Calculated properties

Crystal, Space group, Case, Theory, Remark, Formation energy [eV]
MgGaAlO4, R3m, "neutral O vacancy (V_{O}) (next to 3 Ga), 28-atom cell, chemical potentials of the pure elements", SCAN, doubtful: it includes the strain energy of another functional's geometry, 3.91
thortveitite-type manganese pyrovanadate, -, "neutral O vacancy (Vac_{O}) (2-fold site), 33-atom cell, chemical potentials of the pure elements", PBE, -, 3.97
Y2MgGe2, P4/mbm, "neutral Mg vacancy (V_{Mg}), 30-atom cell, chemical potentials of the pure elements", MACE-MPA-0 (machine-learned potential), -, 1.32
Al3ScN4, Pmm2, "neutral N vacancy (V_{N}) (next to 2 Al and 2 Sc), 32-atom cell, chemical potentials of the pure elements", PBE, -, 4.29